Calculated properties

formula, symmetry, method, remark, "E_mix (ref. GaTe and AlTe, both Fm-3m) [meV atom⁻¹]"
ordered Al0.25Ga0.75Te, Pm-3m, DFT (r2SCAN), doubtful, -7.441